amorphous In-Zn oxide (In:Zn = 1:3), O atom (bonded to 1 In and 3 Zn; 3.14 Å from the defect) at an O vacancy holding two H (charge +2; as one H on metal and a hydroxyl; the missing O was bonded to 4 Zn; nearest metals Zn at 1.9 Å, Zn at 1.9 Å, Zn at 2.1 Å, Zn at 3.2 Å and Zn at 3.4 Å) | HSE06 on r2SCAN geometries (remark: such values missed their lab check; a learned potential made the glass) | quadrupole coupling C_Q of ¹⁷O: -3.10 MHz
amorphous In-Ga-Zn oxide (In:Ga:Zn = 2:1:3), O atom (bonded to 1 In and 2 Ga at 1.88 to 2.17 Å), defect-free, quenched sample 6 | r2SCAN (remark: such values missed their lab check; a learned potential made the glass) | quadrupole coupling C_Q of ¹⁷O: 4.81 MHz | field-gradient asymmetry η: 0.25
non-crystalline In–Ga–Zn oxide with [In]:[Ga]:[Zn] = 1:3:2, O atom (bonded to 2 In and 1 Ga at 1.78 to 2.13 Å), no defects, quench #8 | HSE06 on r2SCAN geometries (remark: such values missed their lab check; a learned potential made the glass) | quadrupole coupling C_Q of ¹⁷O: 5.97 MHz
amorphous InGaZnO4 generated with a cooling rate of 3 K/ps, O atom (neighbours Ga at 1.86 Å (which has 4 O), Ga at 1.89 Å (4 O), In at 2.17 Å (4 O); 2.4 Å from the defect) at an O vacancy (charge 0; the missing O was bonded to 2 In and 1 Ga; nearest metals In at 1.4 Å, In at 2.3 Å, Ga at 2.4 Å, In at 3.1 Å and Zn at 3.2 Å) | LAK on r2SCAN geometries (remark: such values missed their lab check; a learned potential made the glass) | quadrupole coupling C_Q of ¹⁷O: 4.03 MHz | field-gradient asymmetry η: 0.45
gallium zinc oxide (amorphous, 1 Ga per 2 Zn), O atom (bonded to 1 Ga and 3 Zn; 3.42 Å from the defect) at an O vacancy with one H 4.0 Å away (charge -1; as H on metal; the missing O was bonded to 1 Ga and 2 Zn; the metals nearest to the vacant site are Zn at 1.4 Å, Zn at 1.7 Å, Ga at 2.1 Å, Ga at 3.1 Å and Zn at 3.2 Å) | HSE06 on r2SCAN geometries (remark: such values missed their lab check; a learned potential made the glass; metals trap two of the electrons, and in HSE06 such forms are almost never as stable as charge +1) | quadrupole coupling C_Q of ¹⁷O: -4.02 MHz
indium zinc oxide (amorphous, 1 In per 1 Zn), O atom (bonded to 3 In and 1 Zn at 2.07 to 2.30 Å), no defects, quench #5 | r2SCAN (remark: such values missed their lab check; a learned potential made the glass) | quadrupole coupling C_Q of ¹⁷O: 3.52 MHz | field-gradient asymmetry η: 0.05
amorphous In-Ga-Zn oxide (In:Ga:Zn = 1:4:1), O atom (bonded to 2 In, 1 Ga and 1 Zn at 1.94 to 2.16 Å), defect-free, quenched sample 4 | r2SCAN (remark: such values missed their lab check; a learned potential made the glass) | quadrupole coupling C_Q of ¹⁷O: 2.00 MHz | field-gradient asymmetry η: 0.57
indium zinc oxide (amorphous, 2 In per 1 Zn), O atom (bonded to 3 In and 1 Zn; 3.10 Å from the defect) at an O vacancy holding one H (charge +1; as H on metal; the missing O was bonded to 3 In; nearest metals In at 2.1 Å, In at 2.2 Å, In at 2.5 Å, Zn at 3.1 Å and Zn at 3.1 Å) | r2SCAN (remark: such values missed their lab check; a learned potential made the glass) | quadrupole coupling C_Q of ¹⁷O: 5.01 MHz | field-gradient asymmetry η: 0.21
gallium zinc oxide (amorphous, 1 Ga per 1 Zn), O atom (bonded to 1 Ga and 2 Zn at 1.84 to 1.99 Å), no defects, quench #7 | HSE06 on r2SCAN geometries (remark: such values missed their lab check; a learned potential made the glass) | quadrupole coupling C_Q of ¹⁷O: 4.52 MHz
amorphous In-Ga oxide (In:Ga = 2:1), O atom (bonded to 3 In and 1 Ga at 2.10 to 2.24 Å), defect-free, quenched sample 5 | HSE06 on r2SCAN geometries (remark: such values missed their lab check; a learned potential made the glass) | quadrupole coupling C_Q of ¹⁷O: 2.75 MHz
non-crystalline In–Ga–Zn oxide with [In]:[Ga]:[Zn] = 1:3:6, O atom (bonded to 2 In and 2 Zn at 2.03 to 2.12 Å), no defects, quench #6 | HSE06 on r2SCAN geometries (remark: such values missed their lab check; a learned potential made the glass) | quadrupole coupling C_Q of ¹⁷O: 2.75 MHz
amorphous Ga-Zn oxide (Ga:Zn = 2:1), O atom (bonded to 1 Ga and 2 Zn; 2.95 Å from the defect) at an O vacancy (charge 0; the missing O was bonded to 2 Ga and 1 Zn; nearest metals Ga at 1.2 Å, Ga at 1.5 Å, Zn at 2.7 Å, Ga at 3.5 Å and Zn at 3.6 Å) | LAK on r2SCAN geometries (remark: such values missed their lab check; a learned potential made the glass; includes a lasting rearrangement of the glass) | quadrupole coupling C_Q of ¹⁷O: 4.37 MHz
non-crystalline In–Ga–Zn oxide with [In]:[Ga]:[Zn] = 5:1:6, O atom (bonded to 2 In and 2 Zn; 3.45 Å from the defect) at an O vacancy (charge +2; the missing O was bonded to 2 In and 2 Zn; nearest metals In at 2.2 Å, Zn at 2.5 Å, Zn at 2.5 Å, Zn at 2.9 Å and Zn at 3.2 Å) | HSE06 on r2SCAN geometries (remark: such values missed their lab check; a learned potential made the glass; includes a lasting rearrangement of the glass) | quadrupole coupling C_Q of ¹⁷O: 1.83 MHz
indium gallium oxide (amorphous, 1 In per 5 Ga), O atom (neighbours Ga at 1.87 Å (which has 4 O), Ga at 1.93 Å (4 O), Ga at 1.95 Å (5 O); 2.26 Å from the defect) at an O vacancy (charge 0; the missing O was bonded to 1 In and 2 Ga; nearest metals Ga at 1.6 Å, Ga at 2.1 Å, In at 2.2 Å, Ga at 3.0 Å and Ga at 3.3 Å) | LAK on r2SCAN geometries (remark: such values missed their lab check; a learned potential made the glass) | quadrupole coupling C_Q of ¹⁷O: 5.36 MHz | field-gradient asymmetry η: 0.53
indium zinc oxide (amorphous, 1 In per 2 Zn), O atom (bonded to 1 In and 3 Zn; 3.16 Å from the defect) at an O vacancy holding two H (charge +2; as one H on metal and a hydroxyl; the missing O was bonded to 2 In and 2 Zn; nearest metals Zn at 1.9 Å, In at 2.4 Å, Zn at 2.7 Å, In at 2.7 Å and Zn at 3.1 Å) | r2SCAN (remark: such values missed their lab check; a learned potential made the glass) | quadrupole coupling C_Q of ¹⁷O: -2.47 MHz | field-gradient asymmetry η: 0.65
amorphous In-Ga-Zn oxide (In:Ga:Zn = 10:1:1), O atom (bonded to 3 In; 3.32 Å from the defect) at an O vacancy holding one H (charge +1; as H on metal; the missing O was bonded to 3 In and 1 Zn; nearest metals In at 2.2 Å, In at 2.3 Å, Zn at 2.7 Å, In at 2.7 Å and Zn at 3.6 Å) | LAK on r2SCAN geometries (remark: such values missed their lab check; a learned potential made the glass) | quadrupole coupling C_Q of ¹⁷O: 2.87 MHz
gallium zinc oxide (amorphous, 1 Ga per 5 Zn), O atom (bonded to 4 Zn at 1.92 to 2.12 Å), no defects, quench #4 | HSE06 on r2SCAN geometries (remark: such values missed their lab check; a learned potential made the glass) | quadrupole coupling C_Q of ¹⁷O: 1.55 MHz
amorphous In-Zn oxide (In:Zn = 1:5), O atom (bonded to 2 In and 2 Zn; 3.02 Å from the defect) at interstitial H (charge -1; as H on metal; nearest metals Zn at 1.7 Å, In at 1.9 Å, In at 2.8 Å, Zn at 2.8 Å and Zn at 2.9 Å) | HSE06 on r2SCAN geometries (remark: such values missed their lab check; a learned potential made the glass; usually not the lowest form at this charge) | quadrupole coupling C_Q of ¹⁷O: 2.18 MHz
non-crystalline In–Ga–Zn oxide with [In]:[Ga]:[Zn] = 3:2:1, O atom (neighbours Ga at 1.88 Å (which has 4 O), Zn at 1.97 Å (4 O), In at 2.05 Å (5 O); 2.72 Å from the defect) at an O vacancy (charge 0; the missing O was bonded to 1 In and 2 Ga; nearest metals Ga at 1.5 Å, In at 1.9 Å, Ga at 2.2 Å, Ga at 3.4 Å and Ga at 3.5 Å) | LAK on r2SCAN geometries (remark: such values missed their lab check; a learned potential made the glass) | quadrupole coupling C_Q of ¹⁷O: -4.17 MHz | field-gradient asymmetry η: 0.77
amorphous In-Zn oxide (In:Zn = 5:1), O atom (bonded to 4 In at 2.14 to 2.26 Å), defect-free, quenched sample 6 | HSE06 on r2SCAN geometries (remark: such values missed their lab check; a learned potential made the glass) | quadrupole coupling C_Q of ¹⁷O: 2.73 MHz
indium gallium oxide (amorphous, 3 In per 1 Ga), O atom (bonded to 4 In; 2.67 Å from the defect) (the higher in coupling of 2 such) at an O vacancy holding two H (charge 0; as two H on metals; the missing O was bonded to 3 In and 1 Ga; nearest metals In at 2.1 Å, Ga at 2.2 Å, In at 2.3 Å, In at 2.4 Å and In at 3.3 Å) | r2SCAN (remark: such values missed their lab check; a learned potential made the glass) | quadrupole coupling C_Q of ¹⁷O: 2.62 MHz | field-gradient asymmetry η: 0.69
non-crystalline In–Ga–Zn oxide with [In]:[Ga]:[Zn] = 1:2:1, O atom (bonded to 2 In and 1 Zn; 2.93 Å from the defect) at an O vacancy holding one H (charge +1; as H on metal; the missing O was bonded to 2 In, 1 Ga and 1 Zn; nearest metals Zn at 2.0 Å, In at 2.2 Å, In at 2.3 Å, Ga at 2.5 Å and In at 3.3 Å) | HSE06 on r2SCAN geometries (remark: such values missed their lab check; a learned potential made the glass) | quadrupole coupling C_Q of ¹⁷O: 5.02 MHz
non-crystalline In–Ga–Zn oxide with [In]:[Ga]:[Zn] = 2:3:1, O atom (bonded to 2 In and 1 Ga; 3.09 Å from the defect) at an O vacancy (charge +2; the missing O was bonded to 2 In and 2 Ga; nearest metals Ga at 2.4 Å, In at 2.5 Å, Ga at 2.6 Å, In at 2.9 Å and In at 3.6 Å) | HSE06 on r2SCAN geometries (remark: such values missed their lab check; a learned potential made the glass) | quadrupole coupling C_Q of ¹⁷O: 4.79 MHz
gallium zinc oxide (amorphous, 5 Ga per 1 Zn), O atom (bonded to 2 Ga and 1 Zn at 1.83 to 2.02 Å), no defects, quench #8 | r2SCAN (remark: such values missed their lab check; a learned potential made the glass) | quadrupole coupling C_Q of ¹⁷O: 5.46 MHz | field-gradient asymmetry η: 0.41
non-crystalline In–Ga–Zn oxide with [In]:[Ga]:[Zn] = 1:1:4, O atom (bonded to 1 In, 1 Ga and 1 Zn; 3.05 Å from the defect) at interstitial H (charge -1; as H on metal; nearest metals In at 1.8 Å, In at 2.1 Å, Zn at 2.2 Å, Zn at 2.4 Å and Zn at 3.2 Å) | LAK on r2SCAN geometries (remark: such values missed their lab check; a learned potential made the glass; usually not the lowest form at this charge) | quadrupole coupling C_Q of ¹⁷O: 4.79 MHz
indium gallium oxide (amorphous, 1 In per 2 Ga), O atom (of a hydroxyl; neighbours Ga at 1.85 Å (which has 4 O), In at 2.20 Å (6 O); H at 1.003 Å; 1.0 Å from the defect) at interstitial H (charge +1; as a hydroxyl; nearest metals Ga at 2.4 Å, Ga at 2.5 Å, In at 2.6 Å, Ga at 2.9 Å and In at 3.3 Å) | HSE06 on r2SCAN geometries (remark: such values missed their lab check; a learned potential made the glass; includes a lasting rearrangement of the glass) | quadrupole coupling C_Q of ¹⁷O: 6.65 MHz | field-gradient asymmetry η: 0.65
amorphous Ga2O3, O atom (bonded to 3 Ga; 3.46 Å from the defect) (the higher in coupling of 2 such) at interstitial H (charge +1; as a hydroxyl; nearest metals Ga at 2.4 Å, Ga at 2.4 Å, Ga at 2.5 Å, Ga at 2.5 Å and Ga at 2.6 Å) | r2SCAN (remark: such values missed their lab check; a learned potential made the glass) | quadrupole coupling C_Q of ¹⁷O: 5.33 MHz | field-gradient asymmetry η: 0.14
amorphous In2O3, O atom (bonded to 4 In at 2.13 to 2.28 Å) (the higher in coupling of 2 such), no defects, quench #7 | r2SCAN (remark: such values missed their lab check; a learned potential made the glass) | quadrupole coupling C_Q of ¹⁷O: 1.34 MHz | field-gradient asymmetry η: 0.57
amorphous In-Ga-Zn oxide (In:Ga:Zn = 3:1:1), O atom (bonded to 3 In and 1 Zn; 2.62 Å from the defect) at interstitial H (charge -1; as H on metal; nearest metals Zn at 1.9 Å, In at 1.9 Å, In at 2.1 Å, In at 3.1 Å and In at 3.2 Å) | LAK on r2SCAN geometries (remark: such values missed their lab check; a learned potential made the glass; usually not the lowest form at this charge; includes a lasting rearrangement of the glass) | quadrupole coupling C_Q of ¹⁷O: 3.02 MHz
non-crystalline In–Ga–Zn oxide with [In]:[Ga]:[Zn] = 3:1:2, O atom (bonded to 2 In and 2 Zn; 3.10 Å from the defect) at two interstitial H from a split H2 (charge 0; as one H on metal and a hydroxyl; the metals nearest to either H are Zn at 1.6 Å, Zn at 1.9 Å, Ga at 2.3 Å, Zn at 2.5 Å and In at 2.7 Å) | r2SCAN (remark: such values missed their lab check; a learned potential made the glass; includes a lasting rearrangement of the glass) | quadrupole coupling C_Q of ¹⁷O: -1.99 MHz | field-gradient asymmetry η: 0.75
indium gallium oxide (amorphous, 1 In per 1 Ga), O atom (bonded to 3 In and 1 Ga; to 2 In and 1 Ga without the defect; 3.29 Å from the defect) at interstitial H (charge +1; as a hydroxyl; nearest metals Ga at 2.3 Å, Ga at 2.5 Å, In at 2.7 Å, In at 2.8 Å and Ga at 3.3 Å) | r2SCAN (remark: such values missed their lab check; a learned potential made the glass; includes a lasting rearrangement of the glass) | quadrupole coupling C_Q of ¹⁷O: 2.11 MHz | field-gradient asymmetry η: 0.63
non-crystalline In–Ga–Zn oxide with [In]:[Ga]:[Zn] = 1:1:2, O atom (bonded to 2 In and 2 Zn; 2.72 Å from the defect) at an O vacancy (charge 0; the missing O was bonded to 2 In and 1 Ga; nearest metals Ga at 1.5 Å, In at 1.7 Å, In at 2.2 Å, Ga at 3.3 Å and Ga at 3.5 Å) | r2SCAN (remark: such values missed their lab check; a learned potential made the glass) | quadrupole coupling C_Q of ¹⁷O: -3.73 MHz | field-gradient asymmetry η: 0.66